Calculated properties

## MgMoN2 (0001) (P63/mmc)/MgF2 (110) (P42/mnm) interface
r²SCAN+rVV10 results
work of separation (WoS): 0.791 J m⁻²
shortest distance across the interface: 1.94 Å
interface dipole (ID): -0.0757 eV

## Cu6Sn5 (100) (C2/c)/Cu (100) (Fm-3m) interface, lattice match 3
r²SCAN+rVV10 results
work of separation (WoS): 2.48 J m⁻²
shortest distance across the interface: 2.40 Å
ΔΦ (Cu6Sn5 relative to Cu): -0.141 eV

## P-6m2 WC(11-20) on P-3m1 Pd3P2S8(0001)
r²SCAN+rVV10 results
remark: this method failed a lab check: work of separation
work of separation (WoS): 1.53 J m⁻²

## Ca4As2O (001) (I4/mmm)/TlCl (110) (Pm-3m) interface
r²SCAN+rVV10 results
work of separation (WoS): 0.954 J m⁻²
shortest distance across the interface: 2.59 Å
interface dipole (ID): -1.05 eV

## AlPO4 (10-10) (P3121)/ZnSiN2 (010) (Pna21) interface
r²SCAN+rVV10 results
work of separation (WoS): 1.26 J m⁻²
shortest distance across the interface: 1.78 Å
interface dipole (ID): -0.432 eV

## Ti2AlN (0001) (P63/mmc)/AlAs (110) (F-43m) interface, lattice match 3
r²SCAN+rVV10 results
remark: this method failed a lab check: work of separation
work of separation (WoS): 2.84 J m⁻²

## P-3m1 MgBe2N2(10-11) on Fm-3m NiO(100)
r²SCAN+rVV10 results
work of separation (WoS): 2.14 J m⁻²
shortest distance across the interface: 1.69 Å
interface dipole (ID): -0.188 eV

## CaTe (100) (Fm-3m)/BaSnO3 (100) (Pm-3m) interface
r²SCAN+rVV10 results
work of separation (WoS): 0.977 J m⁻²
shortest distance across the interface: 2.32 Å
interface dipole (ID): 0.289 eV